Co8V in I4/mmm, #139 by r2SCAN -> ε′(633 nm) -8.9, imaginary relative permittivity (2nk) at 633 nm 26
Al2BaCaGa2 in P-3m1, #164 by r2SCAN -> ε′(633 nm) -1.5, imaginary relative permittivity (2nk) at 633 nm 12
AsGaN2Zr4 in P-6m2, #187 by r2SCAN -> ε′(633 nm) 3.1, imaginary relative permittivity (2nk) at 633 nm 21
Nb2NiTe5 in Cmcm by r2SCAN+rVV10 -> ε′(633 nm) 6.4, imaginary relative permittivity (2nk) at 633 nm 15